First-principles data

Calculations on Ge2Sn3SiN8 (Pm) (+1.5% biaxial strain in the (100) plane) with DFT (r2SCAN) yield a conduction-band effective mass of 0.20 m_0. With DFT-PBE, we obtain for rhombohedral Zn<sub>2</sub>Cd<sub>5</sub>SSe<sub>6</sub> (R3m) (biaxially strained by +3% in the (10-10) plane) a conduction-band effective mass of 0.08 m_0. Calculations on hexagonal Be<sub>2</sub>K<sub>2</sub>AsSb (P-6m2) with LDA (VWN) yield a conduction-band effective mass of 0.45 m_0. Calculations on InGa3Al2N6 (Cm) (+1.5% biaxial strain in the (001) plane) with DFT (LDA) yield a conduction-band effective mass of 0.21 m_0. With DFT-PBE, we obtain for cubic lead titanium oxide (PbTiO<sub>3</sub>) (Pm-3m) (lattice fixed to that of PbHfO<sub>3</sub>) (remark: doubtful) a conduction-band effective mass of 0.79 m_0. Calculations on monoclinic SnSiO<sub>4</sub> (C2) with vdW-DF-cx yield a conduction-band effective mass of 0.68 m_0. With optB86b-vdW, we obtain for hexagonal Li<sub>6</sub>PAs (P-6m2) (biaxially strained by +3% in the (10-10) plane) a conduction-band effective mass of 0.30 m_0. Calculations on a sheet of GeP (+2.4% biaxial strain in its plane) with DFT-PBEsol yield a conduction-band effective mass of 0.25 m_0. With DFT-PBE, we obtain for Ga3Al3As2Sb4 (Cm) a conduction-band effective mass of 0.10 m_0. Calculations on tetragonal ZrHfGe<sub>2</sub>O<sub>8</sub> (I-4) with DFT-PBEsol yield a conduction-band effective mass of 0.85 m_0. With DFT-PBE, we obtain for rhombohedral Ga<sub>3</sub>InP<sub>4</sub> (R3m) a conduction-band effective mass of 0.09 m_0. Calculations on monoclinic TiZrMg<sub>4</sub>O<sub>8</sub> (C2/m) with WC (remark: doubtful) yield a conduction-band effective mass of 1.67 m_0. Calculations on PbSrZrSnO6 (F-43m) with rVV10 (remark: doubtful) yield a conduction-band effective mass of 0.37 m_0. Calculations on monoclinic hafnium titanate (HfTiO<sub>4</sub>) (C2/m) (biaxially strained by +4.5% in the (001) plane) with DFT (r2SCAN) yield a conduction-band effective mass of 2.91 m_0. Calculations on BaPbHf2O6 (P4/mmm) (-2% biaxial strain in the (001) plane) with DFT-PBE yield a conduction-band effective mass of 0.71 m_0. With WC, we obtain for a nanosheet of indium monochloride (InCl) (lattice fixed to that of InBr) a conduction-band effective mass of 0.36 m_0. Calculations on orthorhombic Al<sub>2</sub>In<sub>2</sub>P<sub>3</sub>Sb (Cmm2) with PBE+D3(BJ) yield a conduction-band effective mass of 0.15 m_0. With WC, we obtain for trigonal Zn<sub>3</sub>CdS<sub>2</sub>Se<sub>2</sub> (P3m1) a conduction-band effective mass of 0.11 m_0. Calculations on monoclinic InSc<sub>2</sub>La<sub>2</sub>N<sub>5</sub> (C2/m) with DFT (LDA) (remark: doubtful: the gap is so narrow that the bands may be inverted) yield a conduction-band effective mass of 0.32 m_0. With DFT-PBE, we obtain for Ta2O5 (Pmm2) (+1% biaxial strain in the (100) plane) a conduction-band effective mass of 0.58 m_0. With DFT-PBEsol, we obtain for trigonal Bi<sub>2</sub>Mg<sub>2</sub>Ca (P-3m1) (+1.5% strain applied along the [0001] axis) a conduction-band effective mass of 0.04 m_0. With DFT-PBEsol, we obtain for rhombohedral scandium orthoaluminate (ScAlO<sub>3</sub>) (R3c) (remark: doubtful) a conduction-band effective mass of 3.84 m_0. With DFT (r2SCAN), we obtain for a nanosheet of ZrHf<sub>3</sub>Se<sub>8</sub> (+6% uniaxial strain along the shortest lattice vector, other dimensions fixed) (remark: doubtful: differences from other cells or methods may come from unequal k-meshes, smearings or other settings) a conduction-band effective mass of 0.38 m_0. Calculations on trigonal SnHfS<sub>4</sub> (P-3m1) with DFT (LDA) yield a conduction-band effective mass of 0.42 m_0. With DFT-PBEsol, we obtain for monoclinic Sn<sub>3</sub>Ge<sub>3</sub>N<sub>8</sub> (Pm) a conduction-band effective mass of 0.17 m_0. With r2SCAN+D3(BJ), we obtain for cubic caesium lead iodide (CsPbI<sub>3</sub>) (Pm-3m) (lattice fixed to that of CsPbBr<sub>3</sub>) a conduction-band effective mass of 0.09 m_0. Calculations on monoclinic GeZrO<sub>4</sub> (Pc) with DFT (r2SCAN) yield a conduction-band effective mass of 0.96 m_0. Calculations on rhombohedral Be<sub>2</sub>KBO<sub>3</sub>F<sub>2</sub> (R32) (at a pressure of 20 GPa) with DFT (r2SCAN) yield a conduction-band effective mass of 3.29 m_0. With GLLB-SC, we obtain for orthorhombic mercury gallium sulfide (HgGa<sub>2</sub>S<sub>4</sub>) (Ama2) a conduction-band effective mass of 0.24 m_0. Calculations on BaSrHf2O6 (P4/mmm) with DFT-PBE yield a conduction-band effective mass of 0.45 m_0. With DFT (r2SCAN), we obtain for monoclinic GeSi<sub>3</sub>O<sub>8</sub> (P2/m) a conduction-band effective mass of 0.49 m_0. In experiments on unstrained BaTiO3 (phase not stated), the electron mass is 10 m_e (smallest effective mass, slightly oxygen-deficient). Calculations on rhombohedral barium titanium oxide (+0.8% strain applied along the [0001] axis) with DFT-PBE yield a conduction-band effective mass of 1.75 m_0.